Computed values

tetragonal RbTlI$_2$ in P4/mmm
functional: r²SCAN+rVV10
electron band mass: 0.26 m_e